Computed values

Q: What does r²SCAN+rVV10 give for ZnAlSbSe in Pmn21?
A: The net spin moment is 0.00 μ_B/atom.

Q: What does DFT-r2SCAN give for AuS in Cccm?
A: The net spin moment is 0.00 μ_B/atom.

Task: estimate the r²SCAN+rVV10 result for AlGa3Sb4 in I-42m, #121.
Answer: net spin moment 0.00 μ_B/atom

Task: estimate the HSE06+D3 result for Cd2Sn2Sb3As in C2.
Answer: net spin moment 0.00 μ_B/atom